Calculated properties

Mo3NP [Cmcm]; PBEsol; density of states within about 0.2 eV of the Fermi level: 0.738 states/eV per atom
WCo3 [Pm-3n]; PBEsol; density of states within about 0.2 eV of the Fermi level: 1.078 states/eV per atom; spin polarisation near the Fermi level: -77.54 %; shear modulus (Hill average): 74.29 GPa; Young's modulus (Hill average): 204.7 GPa; elastic constant C11: 470.4 GPa; elastic constant C12: 184.3 GPa
MAX-phase GaTa2C, +1% biaxial strain parallel to (0001); LDA; density of states within about 0.2 eV of the Fermi level: 0.411 states/eV per atom
TaHf2C2 [R-3m]; optPBE-vdW; density of states within about 0.2 eV of the Fermi level: 0.705 states/eV per atom
Cu3Ta [Fm-3m]; rSCAN; density of states within about 0.2 eV of the Fermi level: 0.350 states/eV per atom; mean Fermi velocity: 4.804 10⁵ m/s
Sn3Rh7 [C2/m], uniaxially strained by -1.5% along [010]; r2SCAN; density of states within about 0.2 eV of the Fermi level: 0.580 states/eV per atom; energy relative to the unstrained cell: 1.984 meV/atom; uniaxial stress, positive in tension: -2.603 GPa
MoPt4Ni3 [I4/mmm]; r2SCAN; density of states within about 0.2 eV of the Fermi level: 1.284 states/eV per atom
A15 Cr3Ge, uniaxially strained by +1% along [111], zero transverse strain; AM05; density of states within about 0.2 eV of the Fermi level: 0.756 states/eV per atom; energy relative to the unstrained cell: 1.529 meV/atom; uniaxial stress, positive in tension: 4.273 GPa
Ni3W [P6_3/mmc]; v2-sregTM; density of states within about 0.2 eV of the Fermi level: 0.960 states/eV per atom
SnMo5 [Cmmm]; SOGGA; density of states within about 0.2 eV of the Fermi level: 0.898 states/eV per atom
La2Mo2C3 [C2/m]; SCAN; density of states within about 0.2 eV of the Fermi level: 0.376 states/eV per atom
Y2CoNi4Si3 [P-4m2], +2% uniaxial strain along [100], other dimensions held; PBEsol; density of states within about 0.2 eV of the Fermi level: 0.826 states/eV per atom; spin polarisation near the Fermi level: -21.32 %; largest spin moment on one atom: 1.541 μB; energy relative to the unstrained cell: 3.942 meV/atom; uniaxial stress, positive in tension: 4.486 GPa
LuNiIn2 [Cmcm]; r2SCAN; density of states within about 0.2 eV of the Fermi level: 0.394 states/eV per atom
Sn3GaIn2Ag2 [C222], -1% biaxial strain parallel to (100); v2-sregTM; density of states within about 0.2 eV of the Fermi level: 0.354 states/eV per atom
Ag7Al3 [C2/m], +1.5% shear strain between [001] and [010]; PBEsol (remark: doubtful); density of states within about 0.2 eV of the Fermi level: 0.238 states/eV per atom
CrMo8 [I4/mmm], -1% biaxial strain parallel to (001); r²SCAN+rVV10; density of states within about 0.2 eV of the Fermi level: 0.564 states/eV per atom; energy relative to the unstrained cell: 5.584 meV/atom; mean in-plane stress, positive in tension: -6.078 GPa
Co2MoW [P4/mmm]; HSE06; density of states within about 0.2 eV of the Fermi level: 0.318 states/eV per atom; mean Fermi velocity: 10.14 10⁵ m/s
In2AsP [P4/mmm], +2.25% [001]/[110] shear strain; rVV10; density of states within about 0.2 eV of the Fermi level: 0.623 states/eV per atom; mean Fermi velocity: 6.371 10⁵ m/s
AlIn4N4Sb [R3m]; rev-vdW-DF2; density of states within about 0.2 eV of the Fermi level: 0.153 states/eV per atom
TiCu5Au4 [C2/m]; AM05; density of states within about 0.2 eV of the Fermi level: 0.387 states/eV per atom
IrYGe2 [Cmcm], at 9 GPa; PBEsol; density of states within about 0.2 eV of the Fermi level: 0.389 states/eV per atom
Ag5Ge [R32]; HSE06; density of states within about 0.2 eV of the Fermi level: 0.264 states/eV per atom
Al3CoRh2 [P4/mmm]; HSE06; density of states within about 0.2 eV of the Fermi level: 0.187 states/eV per atom; spin polarisation near the Fermi level: 39.14 %; largest spin moment on one atom: 1.161 μB
CrRuIr2 [P4/mmm]; r²SCAN+SOC (remark: doubtful); density of states within about 0.2 eV of the Fermi level: 0.811 states/eV per atom; largest spin moment on one atom: 2.547 μB; largest orbital moment on one atom, in size: 0.058 μB